Simulation summary

Pm-3m LaSn3(110) on Ia-3 La2O3(110) by r2SCAN+rVV10 -> shortest interfacial contact distance 2.23 Å, interfacial dipole 1.84 eV
Au (111) [Fm-3m]/InPO₄ (011) [Cmcm] interface by r2SCAN+rVV10 -> shortest interfacial contact distance 2.27 Å
Ti (10-11) [P6₃/mmc]/BaTiO₃ (100) [P4mm] interface by r2SCAN+rVV10 -> shortest interfacial contact distance 2.00 Å, interfacial dipole -0.30 eV
MoO₂ (100) [P4₂/mnm]/ZnIn₂Se₄ (100) [I-4] interface by r2SCAN+rVV10 -> shortest interfacial contact distance 2.10 Å, interfacial dipole 0.60 eV
BaMg₂As₂ (0001) [P-3m1]/BeF₂ (10-10) [P3₁21] interface by r2SCAN+rVV10 -> shortest interfacial contact distance 1.87 Å
Ti₃AlC₂ (0001) [P6₃/mmc]/BaPbO₃ (110) [Imma] interface by r2SCAN+rVV10 -> shortest interfacial contact distance 1.96 Å, interfacial dipole 0.35 eV
Ag₂F (10-10) [P-3m1]/InGaZnO₄ (11-20) [R3m] interface by r2SCAN+rVV10 -> shortest interfacial contact distance 1.90 Å, interfacial dipole 0.37 eV
PdCoO₂ (0001) [R-3m]/AgTaF₆ (102) [P4₂/mcm] interface by r2SCAN+rVV10 -> shortest interfacial contact distance 2.12 Å, interfacial dipole -1.69 eV
Ti₂AlN (0001) [P6₃/mmc]/Pr₂O₃ (0001) [P-3m1] interface by r2SCAN+rVV10 -> shortest interfacial contact distance 2.04 Å, interfacial dipole 2.73 eV
ZrN (100) [Fm-3m]/CuAlS₂ (101) [I-42d] interface by r2SCAN+rVV10 -> shortest interfacial contact distance 2.52 Å, interfacial dipole -3.25 eV
Pb (110) [Fm-3m]/TiPtGe (110) [F-43m] interface by r2SCAN+rVV10 -> shortest interfacial contact distance 2.90 Å, interfacial dipole -0.25 eV
Ni₃Si (111) [Pm-3m]/AgLaOS (102) [P4/nmm] interface by r2SCAN+rVV10 -> shortest interfacial contact distance 1.90 Å, interfacial dipole 1.50 eV